Calculated properties

| Formula | Symmetry | Case | Method | Remark | Result |
|---|---|---|---|---|---|
| amorphous phase of In-Ga-Zn-O with 2:1:2 cation stoichiometry | - | O atom (bonded to 3 In and 1 Zn; 3.07 Å from the defect) at interstitial H (charge -1; as a hydroxyl; nearest metals In at 2.6 Å, Zn at 2.6 Å, Zn at 2.6 Å, In at 2.7 Å and In at 2.8 Å) | LAK on r²SCAN geometries | such values missed their lab check; a learned potential made the glass; it may ionize in a larger cell; metals trap two of the electrons, and in HSE06 such forms are almost never as stable as charge +1 | quadrupole coupling C_Q of ¹⁷O -2.44 MHz |
| pristine (010) facet of Pnma NiSi (smallest lattice constant b) | - | surface Ni atom (bonded to H and 4 Si, and to Si of the adsorbate; 0.2 Å above the adsorbate-free surface's top heavy atom) beside intact adsorbed SiH3(NMe2), 0.89 nm⁻² coverage | RPBE ΔSCF on r²SCAN+rVV10 geometries | its lab check passed, but had no case like this; the thin slab distorts; the surface is metastable, as it has a lower form; its calibration, in a metal, may not carry over | core-level Ni 2p3/2 binding energy (from the Fermi level, calibrated to one measured line) 853.69 eV |
| Ge(100)-(2×1):H,OH with one of each on every dimer and all OH along the same edge of the row | - | Cl atom (bonded to Ge of the surface; accepting an H bond from O) of reacted Cl2 (split into Cl (on Ge) and Cl (with no bond to the surface)), 0.78 nm⁻² coverage | r²SCAN+rVV10 | other products may be lower | bond length Cl-Ge (to the surface) 2.22 Å; hydrogen-bond length from H to its acceptor (accepted from O) 2.58 Å; height above the adsorbate-free surface's top heavy atom 0.2 Å |
| clean monoclinic ZrO2(-111) slab | - | C atom (in C2H6N; bonded to 3 H and N; C-N 1.43 Å) of the adsorbed product of the step Hf(NMe2)3* → Hf(NMe2)2* + NMe2* (earlier: Hf(NMe2)4 dissociates at its bond to NMe2), 0.75 nm⁻² coverage | r²SCAN ΔSCF on r²SCAN+rVV10 geometries | not checked against measurements; the product may have lower forms | core-level C 1s binding-energy shift (relative to C bonded to 3 H and N in gaseous Hf(NMe2)4, a mean over 8 such atoms) 0.18 eV; initial-state part of the C 1s shift (relative to C bonded to 3 H and N in gaseous Hf(NMe2)4, a mean over 8 such atoms) 1.54 eV; final-state (screening) part of the C 1s shift (relative to C bonded to 3 H and N in gaseous Hf(NMe2)4, a mean over 8 such atoms) -1.36 eV |
| Ni on Si's site near the interface of pseudomorphic Si0.75Ge0.25 on Si(001) | - | 2.1 Å into the Si0.75Ge0.25 from interface 1, at a site bonded to 4 Si, Fermi level at the VBM of Si0.75Ge0.25, against fcc Ni and Si | HSE06 | one site in one model; a hybrid's energy for a metal is a doubtful reference; not checked against measurements | formation energy (charge +1) 2.00 eV; formation energy (charge 0) 1.82 eV; formation energy (charge -1) 2.22 eV; formation energy (charge -2) 3.01 eV |
| AlF3 + PH3 → Al(PH2)F2 + HF (gas-phase protonolysis) | - | - | transition-state theory with Eckart tunneling on PBE0-D3(BJ)//ωB97X-D3(BJ) | the same calculation in ωB97M-V missed its lab check on rates | log10 of the rate constant in cm³ molecule⁻¹ s⁻¹ (100 °C, high-pressure limit) -24.0; log10 of the rate constant in cm³ molecule⁻¹ s⁻¹ (200 °C, high-pressure limit) -21.3; log10 of the rate constant in cm³ molecule⁻¹ s⁻¹ (300 °C, high-pressure limit) -19.7; log10 of the rate constant in cm³ molecule⁻¹ s⁻¹ (400 °C, high-pressure limit) -18.6 |
| H/Si(100)-(2×1) at 1 ML coverage (one H on each dimerized Si) | - | gain peak (mostly the antisymmetric C-H stretch of CH3 bonded to C; the lower in wavenumber of 2 such) in the infrared difference spectrum (after less before, reacting groups only, field normal to the surface, 20 cm-1 line width) of the step Si-H* + Ir(acac)3 → Si-Ir(acac)2* + Hacac, cell area 1.2 nm² | r²SCAN+rVV10 | the product may have lower forms | harmonic wavenumber 3090 cm-1 |
| polar Pca2₁ phase of HfO2 with 6.25 cat.% Mg and 6.25 cat.% W | - | 0 GPa, one Hf28Mg2W2O64 quasirandom supercell, spatially uniform +P to −P switching, tetragonal pathway | HSE06 on r²SCAN+rVV10 geometries | not checked against measurements; the tetragonal structure is distorted | switching barrier 55.6 meV per formula unit |
| Ag_n cluster (n = 2) on silylated α-cristobalite SiO2(101) (OSiMe3 coverage 2.4 nm⁻², OH coverage 2.4 nm⁻²) | - | non-reacted adsorption configuration | r²SCAN+rVV10 | this method missed its lab check; may include a change of the surface itself; an atom lies within the surface; the flat form isn't level | energy of the heaped or upright form less the flat-lying form 0.10 eV |
| initially bare Cu(111), then modified (added O: 6.1 per nm²) | - | recoil ejection of CuO from the surface, kick along the outward normal to the group CuO as a whole with ligands that it shared with its neighbours, which has 9 Cu-Cu and 2 O-Cu bonds to the surface and whose Cu lies 1.13 Å below the highest atom, 0.66 nm² cell at 0 K, one trajectory after a recoil of 7.654 eV | r²SCAN molecular dynamics | - | magnetic moment within the CuO's atomic spheres (at 13.5 fs) 0.00 μB; magnetic moment within the CuO's atomic spheres (at 26.33 fs) 0.00 μB; magnetic moment within the CuO's atomic spheres (at 42.09 fs) 0.00 μB; magnetic moment within the CuO's atomic spheres (at 61.57 fs) 0.00 μB; magnetic moment within the CuO's atomic spheres (at 80.65 fs) 0.00 μB; magnetic moment within the CuO's atomic spheres (at 98.5 fs) 0.00 μB |
| Al2O3 film on the Al0.25Ga0.75N(0001) substrate | - | O atom (bonded to 1 H at 0.98 Å and 2 Al at 1.77 to 1.81 Å; bonded to the added H; 4.9 Å into the amorphous Al2O3 from the interface at the Ga face (0001) of Al0.25Ga0.75N) at interstitial H (charge +1; 4.9 Å into the amorphous Al2O3 from the interface at the N face (000-1) of Al0.25Ga0.75N) in a stack | HSE06 ΔSCF | atoms' shifts narrowly missed their lab check; one small model of the interface; the glass has partly ordered | core-level O 1s binding-energy shift (relative to the mean line inside the amorphous Al2O3 without the defect) 1.81 eV |
| Au occupying a lattice site of Si with additional H near the interface between a film of Si4O5N2 and its Si(001) substrate | - | distance from interface 1 into the Si: 3.4 Å | HSE06 | one site in one model | net spin moment (charge state +1) 1 μB; largest Hirshfeld spin of one atom, on Si (charge state +1) 0.20 μB |
| IrH(PF3)4* dissociation to Ir(PF3)4* + H* on O/Ir(111) with 5.0 O atoms/nm² | - | surface cell area 1.61 nm² | harmonic transition-state theory on r²SCAN+rVV10//rev-vdW-DF2 | the same calculation in rev-vdW-DF2 missed its lab check on clean surfaces' barriers; any barrier to entering the layer is left out; the saddle is mainly another motion than the bond's breaking | log10 of the reaction probability per collision from the gas (300 °C, if the layer doesn't block it) 0.0 |
| gaseous BiCl2 | - | name: bismuth dichloride | binary-encounter-Bethe (BEB) theory on G0W0 levels//ωB97X-D3(BJ) | not checked against measurements | electron-impact ionization rate coefficient (Maxwellian electrons, kT = 2 eV) 4.9e-16 m³/s; electron-impact ionization rate coefficient (Maxwellian electrons, kT = 3 eV) 3.6e-15 m³/s; electron-impact ionization rate coefficient (Maxwellian electrons, kT = 5 eV) 2.1e-14 m³/s; electron-impact ionization rate coefficient (Maxwellian electrons, kT = 10 eV) 9.9e-14 m³/s |
| carbon diffusing along a symmetric Σ3 (111)[1-10] tilt grain boundary in BCC tantalum | - | - | RPBE | the same calculation in r2SCAN missed its lab check | migration barrier of the interstitial C (along [1-10]) 2.19 eV; migration barrier of the interstitial C (along [11-2]) 2.19 eV |
| interstitial N near the interface of SiO2 on Si3N4 | - | 1.2 Å into the amorphous SiO2 from interface 1, bonded to 1 N at charge +3, bonded to 3 Si at charge -3, Fermi level at the VBM of amorphous Si3N4, against N2 molecules | r2SCAN | one site in one model; the defect moves or rebonds away from this site; not checked against measurements | formation energy (charge 0) 2.75 eV |
| monoclinic HfO2 | P21/c | Sr on Hf's site next to a vacancy of O, on the O site with 3 Hf neighbours at a mean 2.08 Å, net spin 0 μB at charge +2 and 1 μB at charge +1, in a metastable form at charge +1 | r2SCAN | one charge is never the lowest (negative U); this method missed its lab check | transition level above valence band (+2/+1) 3.05 eV; transition level below conduction band (+2/+1) 1.54 eV |
| Au | Fm-3m, No. 225 | vacancy-assisted Sb migration, on the Au sublattice, in a pair with one Au vacancy | r2SCAN | this method missed its lab check on differences between solutes | activation energy of diffusion with equilibrium vacancies 0.77 eV; activation energy of diffusion at a fixed vacancy concentration 0.34 eV |
| HfN | Fm-3m | Nb migration by the vacancy mechanism, on Hf's site, paired with a vacancy of Hf | r2SCAN | - | Bader charge of Nb (at the transition state) 1.49 e; magnetic moment of Nb (at the transition state) 0 μB; relaxation volume (at the transition state) 2.8 Å³; shortest Nb-N distance (at the transition state) 1.98 Å |
| bare, unpassivated (100) TiN | - | Cl atom (bonded to W, and to Ti of the surface; Cl-W 2.56 Å, Cl-surface Ti 2.45 Å) of intact adsorbed WOCl4, 0.86 nm⁻² coverage | r²SCAN ΔSCF on r²SCAN+rVV10 geometries | its lab check passed, but had no case like this | core-level Cl 2p3/2 binding energy (from the Fermi level, calibrated to one measured line) 198.81 eV |
| bilayer of PtSSe (S-Pt-Se from the bottom) on PtSSe (Se-Pt-S from the bottom) sliding from AcB CaB to AcB AbC stacking | - | registry given bottom first, anions in caps | rev-vdW-DF2 | not checked against measurements | lattice constant (fixed at the lone layer's) 3.628 Å; change in the electrostatic potential step (vacuum above minus below) 199.1 mV; switchable 2D polarization (half the magnitude of the change in the vertical dipole per area) 0.881 pC/m; 2D elastic constant C11 of one layer 76.7 N/m; 2D elastic constant C12 of one layer 20.9 N/m |
| amorphous In2O3 | - | O atom (bonded to 4 In; 3.20 Å from the defect) at interstitial H (charge -1; as a hydroxyl; nearest metals In at 2.5 Å, In at 2.6 Å, In at 2.6 Å, In at 2.7 Å and In at 3.0 Å) | LAK on r²SCAN geometries | such values missed their lab check; a learned potential made the glass; it may ionize in a larger cell; metals trap two of the electrons, and in HSE06 such forms are almost never as stable as charge +1; includes a lasting rearrangement of the glass | quadrupole coupling C_Q of ¹⁷O 1.28 MHz |
| gaseous SiFCl2Br | - | name: bromodichlorofluorosilane | G0W0@ωB97X-D3(BJ)//ωB97X-D3(BJ) | - | binding energy of occupied level 7 (counted from the highest, with levels of like energy grouped) 16.9 eV; binding energy of occupied level 8 (counted from the highest, with levels of like energy grouped) 16.9 eV; binding energy of occupied level 9 (counted from the highest, with levels of like energy grouped) 19.4 eV |
| YAl3N4 | Cm | Nb on Y's site, an ordered alloy | DD-RSH-CAM | - | zero phonon line (hole capture at charge +1) 3.02 eV; relaxation energy (hole capture at charge +1) 0.75 eV; mean phonon energy (hole capture at charge +1) 90 meV; lower bound on the Huang Rhys factor (hole capture at charge +1) 8.4; classical barrier to nonradiative capture (hole capture at charge +1) 1.71 eV; emission peak if radiative (hole capture at charge +1) 2.27 eV |